DFT results

Calculations on chalcopyrite ZnGeP2 [I-42d] with r2SCAN+rVV10 yield an ε(0) of 12.1. When it is measured, the static permittivity is 11.48 (chalcopyrite).
Calculations on LiAlTe2 [I-42d] with r2SCAN+rVV10 yield a hydrostatic piezoelectric strain constant of 0.0 pC/N, a largest shear component of the piezoelectric tensor dij of 5.8 pC/N and a k²_max (thickness-shear mode) of 0.4 %.